Simulation summary

InAs(110)/Y5Ge3 interface / DFT (r2SCAN) / interface energy: -1.10 J/m²